crystal & case & functional & remark & result \\
\hline
free-standing (101) slab of monoclinic (P21/c) ZrO2 with 5 cation layers & bare surfaces & HSE06 on r2SCAN+rVV10 geometries & not checked against measurements; the k-mesh can miss a band edge & energy from the valence band maximum to the vacuum level (average of both surfaces) 7.31 eV; electron affinity averaged over both surfaces 1.75 eV; calculated E_gap (counting any surface states) 5.5 eV \\
vacuum-separated HfO2 (010) slab containing 6 cation planes and constructed from the non-centrosymmetric orthorhombic structure (space group Pca2_1) & bare 1×2 slab, polar axis along c & r2SCAN+rVV10 & not checked against measurements; the k-mesh can miss a band edge & energy from the valence band maximum to the vacuum level (average of both surfaces) 7.44 eV; electron affinity averaged over both surfaces 3.12 eV; calculated E_gap (counting any surface states) 4.3 eV \\
free-standing (001) slab of monoclinic (P21/c) Hf0.5Zr0.5O2 with 6 cation layers & alternating Hf and Zr planes, 2 O adsorbed as peroxide on each surface per 27 Å² cell & r2SCAN+rVV10 & the same calculation in HSE06 missed its lab check; the k-mesh can miss a band edge & E_vac − E_VBM(bulk) on the side with the higher vacuum level 8.84 eV; ionization energy from the bulk VBM at the surface with the lower vacuum level 8.81 eV \\